First-principles data

Calculations on Fe in an interstitial position (Feᵢ) in m-hafnia (charge -1, spin 1/2, about C1 symmetry, nucleus: Hf with 7 O at 2.05 to 2.30 Å and 1 Fe at 2.62 Å, 2.62 Å from the atom with the most spin) with HSE06 yield a spin density integrated over the atom's Voronoi cell of -0.087 electrons, a s contribution to the site's PAW-sphere spin magnetisation of -0.001 electrons, a p-orbital spin population in the atom's PAW sphere of -0.002 electrons and a Nd↑ − Nd↓ in the atom's PAW sphere of -0.077 electrons.
Calculations on Cl-for-Ti substitution at the (113) twin interface in TiSi₂ with the C54 structure (one solute per 0.72 nm² of boundary, lattice parameters ordered a < b < c) with RPBE (remark: not checked against measurements; a lower, rearranged form isn't counted; the fracture surfaces are metastable) yield a Rice-Wang embrittlement energy per solute atom, signed negative for embrittlers and positive for cohesion enhancers, solute at its lowest-energy site on either fracture surface of -3.97 eV.
Calculations on interstitial O in amorphous InGaZnO4 (cooled at 3 K/ps) (at a site where it rests at charge 0 as a peroxide ion, with O bonded to Ga at 2.02 Å, In at 2.22 Å, and O bonded to In at 2.16 Å, In at 2.24 Å) with DD-PBE0 (remark: a learned potential made the glass; not checked against measurements, and a related check on crystals missed; one site in one model) yield a (0/−2) defect level below the bottom of the conduction band of 1.42 eV and a (0/−2) defect level above the top of the valence band of 2.25 eV.
With r2SCAN+rVV10, we obtain for the band of the O-H stretch of weakly hydrogen-bonded OH bonded to Si (one mode per cell) at the reacting site after the step O-H* + HfCp(NMe2)3 → O-Hf(C5H5)(NMe2)2* + HNMe2 on alpha-cristobalite SiO₂ (101) surface carrying 4.9 × 10¹⁴ single silanols/cm² (in-plane cell area of 1.6 nm²) (remark: the product may have lower forms) a ⟨d⟩ of the stretching bonds of 0.967 Å, a bond-projected interatomic force constant in Cartesian coordinates of 47.8 eV/Å² and a dHB(H···O) of 2.32 Å.
With r2SCAN with spin–orbit coupling, we obtain for V₃Ga₂N (P4₁32) (relaxed using the r2SCAN functional) (remark: a lower, magnetic state may exist) a resistivity–mean free path product, constant-λ approximation of 43.1 ×10⁻¹⁶ Ω m².
With B3LYP-D4/C-PCM with no outer waters, we obtain for the ZrF₆²⁻ ion in water solution (octahedral, S = 0) a Zr–F bond length of 2.033 Å.
Calculations on wurtzite AlN with substitutional Ti (4.17% of cations) and substitutional C (4.17% of anions) (unstressed, disorder represented by a single Al₄₆Ti₂C₂N₄₆ quasirandom cell) with LDA (remark: not checked against measurements) yield an a-axis lattice parameter of 3.106 Å and a c-axis lattice parameter of 4.941 Å.
With PBE0-D3(BJ)//ωB97X-D3(BJ), we obtain for gaseous BCl2(O2CH) (name: dichloro(formato)borane) (remark: not checked against measurements) an ionisation energy (vertical) of 11.14 eV, an adiabatic IP of 10.34 eV, an adiabatic electron affinity Eea of 0.90 eV and a first VDE of the corresponding monoanion of 2.74 eV.
Calculations on CHCHCH(ads) → C₂H₂(ads) + CH(ads) on CoSi₂(111) with Si termination with rev-vdW-DF2 (remark: not checked against measurements) yield a surface reaction energy ΔE, each adsorbate in its own cell of 0.71 eV.
With harmonic transition-state theory on rev-vdW-DF2, we obtain for the elementary step MoO₂* + * → MoO* + O* on Mo(110) (remark: this method missed its lab check on barriers; the saddle has no imaginary mode on a rigid slab; an earlier saddle may be higher) a log10 of the rate constant of the forward reaction in s⁻¹ at 200 °C of 10.8, a log10 of the rate constant of the forward reaction in s⁻¹ at 300 °C of 11.1, a log10 of the rate constant of the forward reaction in s⁻¹ at 400 °C of 11.3 and a log10 of the reverse rate coefficient in s⁻¹ per surface site at 300 °C, for unit coverages of the reacting species of 11.0.
With PBEsol, we obtain for NiAl (CsCl prototype), Σ3 (112)[11̄0] symmetric tilt grain boundary, Mo on Ni site (solute concentration at the boundary of 1 atom/0.80 nm²) (remark: not checked against measurements) a solute-induced change in the work of separation per solute atom in the Rice-Wang model, solute staying where cleavage leaves it (negative = embrittling) of 0.65 eV.
With PBEsol (partly with r2SCAN force constants) + T-matrix and Boltzmann transport, we obtain for Mg on Al's site in zinc-blende AlAs (F-43m) (charge -1, no free-carrier scattering, 1e20 defects/cm³) (remark: the same calculation in r2SCAN missed its lab check on dopants that give free carriers; the defect's scattering is probably a little low) a lattice thermal conductivity κL at room temperature including only the force-constant perturbation of the defect of 43.5 W/m-K.
With r2SCAN-D4/SMD//B3LYP-D4, we obtain for HF attack on the germanium model cluster Ge(OH)₃-GeH₃ with Ge–Ge bond rupture in aqueous solution (microsolvated by 3 extra waters, 1 mol/L etchant, associative route) (remark: this method missed its lab check; the change with temperature is unreliable; ωB97M-V's barriers for Ge and SiGe are far above those from measured etch rates) a log10 of the pseudo-first-order Eyring rate constant per bond in s⁻¹ at 80 °C and 1 mol/L etchant of -10.2.
Calculations on an added N atom (bonded to 1 H at 1.02 Å, 1 Zn at 2.07 Å and 3 In at 2.15 to 2.36 Å; 2.6 Å into the amorphous In3GaZn2O8 from the interface) at N on O's site with added H (charge 0; 2.4 Å into the amorphous In3GaZn2O8 from the interface) in a stack of amorphous HfO₂ film on amorphous In₃GaZn₂O₈ with PBEsol ΔSCF on HSE06 geometries (remark: atoms' shifts narrowly missed their lab check; one small model of the interface; a lower structure may be missing) yield a N 1s core-level binding energy referenced to the a-In₃GaZn₂O₈ VBM (calibrated against one experimental line) of 395.89 eV.
With r²SCAN, we obtain for a pair made of a Ge dopant on an Al site and a Si dopant on an Al site (Ge_Al–Si_Al) in aluminum nitride (charge 0, Cs symmetry, local vibrational mode: the only one, mainly a stretch of N-Si) a harmonic frequency ω of 967 cm^-1, a harmonic wavenumber for ²⁸Si → ³⁰Si isotopic substitution at the Si atom of the defect of 962 cm^-1 and a harmonic vibrational frequency with one ¹⁴N atom 1.71 Å from the defect's Si replaced by ¹⁵N of 946 cm^-1.
Calculations on 4-atom Ag nucleus on a Cu(100) substrate (without surface reaction) with RPBE (remark: the same calculation in r2SCAN+rVV10 missed its lab check) yield an energy of the heaped or upright form less the flat-lying form of 0.61 eV.